Computed values

At the hybrid DFT (HSE06) level, LiScTe$_2$ (P-3m1, no. 164) shows a theoretical smallest direct gap of 2.077 eV, a hole mass (harmonic mean over directions) of 0.282 m_e, a shear modulus (Hill average) of 25.65 GPa, a Young's modulus (Hill average) of 62.62 GPa, an elastic constant C11 of 82.34 GPa and an elastic constant C12 of 25.59 GPa.

According to HISS, BIn$_4$NP$_4$ (R3m, no. 160) (at the lattice parameters of Ga$_4$BNP$_4$) (remark: doubtful) has a theoretical smallest direct gap of 0.537 eV.

At the hybrid DFT (HSE06) level, Al$_2$In$_2$N$_3$P (Cm, no. 8) (+1% [001] uniaxial strain) shows a theoretical smallest direct gap of 0.516 eV, an energy relative to the unstrained cell of 0.820 meV/atom and a uniaxial stress, positive in tension of 1.787 GPa.

At the r2SCAN0 level, Li$_2$O$_4$Rb$_2$Th (C2/m, no. 12) shows a theoretical smallest direct gap of 5.310 eV.